With HSE06 on r2SCAN geometries, we obtain for an O atom (bonded to 2 In and 1 Zn; 2.46 Å from the defect) at an O vacancy holding one H (charge -1; as H on metal; the missing O was bonded to 2 In and 2 Ga; nearest metals Ga at 2.1 Å, In at 2.4 Å, Ga at 2.4 Å, In at 2.8 Å and In at 3.2 Å) in a-InGaZnO4 (cooling rate 270 K/ps) (remark: such values missed their lab check; a learned potential made the glass; it may ionize in a larger cell; metals trap two of the electrons, and in HSE06 such forms are almost never as stable as charge +1; includes a lasting rearrangement of the glass) a quadrupole coupling C_Q of ¹⁷O of 4.83 MHz.